crystal & space group & system & method & volume [Å³/atom] \\
\hline
MgIn$_2$Se$_2$Te$_2$ & #5 & biaxial ε$_∥$ = -1.2%, (001) plane & GGA-PBEsol & 30.9 \\
TaNi$_6$Cd & #123 & - & GGA-PBEsol & 12.1 \\
Co2Cu2NiAg & Amm2 & - & GGA-PBEsol & 11.8 \\
In$_2$GaTe$_2$S & #99 & at 4 gigapascals & rev-vdW-DF2 & 26.0 \\